First-principles data

r²SCAN predicts that a silicon dangling bond with back bonds to two oxygen atoms and one silicon atom near the interface of SiO2 with Si0.75Ge0.25(110) strained to match the silicon lattice (1.4 Å from interface 1 on the amorphous SiO2 side) (remark: one site in one model; one charge is only metastable; the same calculation in HSE06 missed its lab check) has a transition level above valence band of Si0.75Ge0.25 (0/-1) of 0.96 eV.